Simulation summary

Sr2Sb2O5 [Pnma], at 600 K | r²SCAN | upper cut-off frequency enclosing 50% of the integrated spectral thermal conductivity κ(ω) for 100 nm grains 47 cm⁻¹ | upper cut-off frequency enclosing 90% of the integrated spectral thermal conductivity κ(ω) for 100 nm grains 177 cm⁻¹
Sr4MgSi2N6 [Fddd], at 300 K | r²SCAN | median mean free path of heat-carrying phonons 7.8 nm | median heat-carrier speed 2.9 km/s | median lifetime of heat-carrying phonons 3.9 ps